Ir(CH$_3$C(O)CHC(CH$_2$)O)(CO)$_2$(ads) on IrAl(110) (Al/Ir termination)
functional: r2SCAN+rVV10//rev-vdW-DF2
remark: the same calculation in rev-vdW-DF2 missed its lab check
formation energy ΔE$_f$ with respect to solid iridium and gaseous CH$_4$, H$_2$O and H$_2$: 7.99 eV

gaseous TiCp(OH), name: (cyclopentadienyl)(hydroxo)titanium
functional: binary-encounter-Bethe (BEB) theory on Hartree-Fock orbitals with an ωB97M-V threshold
remark: not checked against measurements; Hartree-Fock's electronic state may differ from DFT's
total electron-impact ionization cross section Q$_{ion}$(50 eV): 15.3 Å²
total electron-impact ionization cross section Q$_{ion}$(70 eV): 16.3 Å²
total electron-impact ionization cross section Q$_{ion}$(100 eV): 16.0 Å²
total electron-impact ionization cross section Q$_{ion}$(200 eV): 12.9 Å²
total electron-impact ionization cross section Q$_{ion}$(500 eV): 7.74 Å²
total electron-impact ionization cross section Q$_{ion}$(1000 eV): 4.73 Å²

HfZrO$_4$ (hafnium zirconate) [Pc], Hf vacancy, polar orthorhombic phase, Hf and Zr in alternate (001) planes, charge -1, spin 1/2, about C1 symmetry, nucleus: Zr with 7 O at 2.04 to 2.29 Å, 5.12 Å from the atom with the most spin
functional: r2SCAN on HSE06 geometries
remark: the state is in doubt; the isotropic part is numerically unsure by about 3 MHz; the isotropic part lacks core polarization; in a test radical the isotropic part was over 25% off the all-electron value
⁹¹Zr isotropic hyperfine coupling constant: -0.38 MHz

wet-etch step in which HF in water breaks the Hf-O bond of the HfO$_2$ cluster model Hf(OH)$_3$-OHf(OH)$_3$, microsolvated by 3 extra waters, 1 mol/L etchant, metal binds the entering ligand first
functional: PBE0-D3(BJ)/SMD//B3LYP-D4
remark: this method missed its lab check; includes the metal's uptake of water; the metal may hold too few waters; forms with a further bridge, which can be much lower, were left out
ΔG of the reactant complex vs. separated reactants (25 °C): -66.4 kJ mol⁻¹
activation free energy from the separated reactants to the first transition state (Hf–F bond formation) at 25 °C: -45.0 kJ mol⁻¹
G(intermediate) − G(separated reactants) at 25 °C (bond intact, new non-aqua ligand on the metal): -119.4 kJ mol⁻¹
free energy of the second transition state (Hf–O bond breaking and hydrogen transfer) with respect to the isolated reactants at 25 °C: -69.8 kJ mol⁻¹
free energy of the product complex with respect to the isolated reactants at 25 °C: -86.8 kJ mol⁻¹

chlorinated m-HfO$_2$($\bar{1}$11), Cl areal density 9.2 × 10¹⁴ cm⁻², reaction HfH3* + Cl* → Hf vacancy + HfH3Cl(g) at a top Hf atom (originally bonded to 4 O and 3 Cl), periodic surface cell, 1.31 nm² in area
functional: RPBE//r2SCAN+rVV10
remark: not checked against measurements; includes the strain of a crowded layer; may include a rearrangement of the surface
desorption energy (E$_{des}$) of the etch product: 3.56 eV

otherwise bare In$_{0.5}$Ga$_{0.5}$P(110), reaction CH3* + H* → CH4(g) (recombinative desorption) at two bonded surface atoms (Ga-CH3 and P-H), slab model with a 1.36 nm² lateral cell
functional: transition-state theory on rev-vdW-DF2//r2SCAN+rVV10
remark: r2SCAN+rVV10 missed its lab check on barriers; a higher saddle may lie on the way; one random arrangement of the alloy
lg(k/s⁻¹) at 400 °C: 1.0
lg(k/s⁻¹) at 550 °C: 3.2
lg(k/s⁻¹) at 700 °C: 4.8

diamond cubic Si [Fd-3m], Ga on Si's site next to interstitial C, net spin 0 μB at charge +1 and 1 μB at charge 0, in a metastable form at charge +1
functional: HISS
remark: one charge would lose its carrier to a band; this method missed its lab check
(+/0) defect level above the top of the valence band: -0.07 eV
(+/0) defect level below the bottom of the conduction band: 1.50 eV

gas-phase dissociative electron attachment e⁻ + HfCp(OH) → Hf(OH) + Cp⁻
functional: B2GP-PLYP-D3(BJ)//ωB97X-D3(BJ)
remark: not checked against measurements
thermodynamic threshold energy at 0 K: 2.59 eV